Calculations on Mo₂SnV₄Zn in Pmmm with DFT-r2SCAN (remark: the magnetic order is undecided) yield a largest atomic moment of 1.08 μB, a magnetisation of 0.00 T, a size of the spin polarisation at Fermi level of 0.0 % and a lead of parallel spins over the best other order of -11.6 meV per magnetic atom. As measured, Ga2S3 (Cc) has a band gap of 3.2 eV. Calculations on gallium(III) sulfide in R3̄m with DFT-HSE06 yield a calculated band gap of 1.01 eV. With DFT-r2SCAN, we obtain for Sc2SbTe in P63/mmc a resistivity at 300 K of 34.1 μΩ cm. Calculations on AsCaSn in P4/nmm with DFT-PBEsol yield a density of 4.92 g/cm³ and a states at Fermi level of 0.24 per eV per atom. With DFT-r2SCAN, we obtain for Pd₃SbSr in P4mm a density of 8.01 g/cm³ and a states at Fermi level of 0.42 per eV per atom. Calculations on SSeSi in Cmmm with a calculation of effective masses (r2SCAN on HSE06's structure, without spin-orbit coupling) yield an electron mass in the lightest direction of 1.30 mₑ, an electron mass in the heaviest direction of 4.43 mₑ, a density-of-states mass of the electrons of 3.16 mₑ, an electrons' distance to the next band at their edge of 0.80 eV, an electrons' least distance to the next band, among the states near their edge of 0.40 eV and a mean hole mass of 1.84 mₑ. Calculations on γ-FeH₂Ti in Cmmm with DFT-r2SCAN yield an energy of formation of -0.25 eV per atom. With linear response in r2SCAN, we obtain for Ba₄Pt₃Si in Amm2 an electron-phonon coupling λ in r2SCAN of 0.57. With PBEsol with the coupling to phonons, we obtain for InPb₂Tl in P4/mmm a Sommerfeld coefficient γ of 9.83 mJ/(mol K²). With r2SCAN+rVV10, we obtain for CsO₁₂Te₄Tl₇ in P1 a volume of 20.9 Å³ per atom. Calculations on GeHfRh in Pnma with DFT-r2SCAN yield a root-mean-square Fermi velocity of 3.01 10⁵ m/s. With DFT-r2SCAN, we obtain for Rb2Na3Mg2Sb6 in P4mm a density of 4.24 g/cm³, an energy above competing phases of 81 meV/atom, a cohesive energy of 2.28 eV/atom and a states at Fermi level of 0.37 per eV per atom.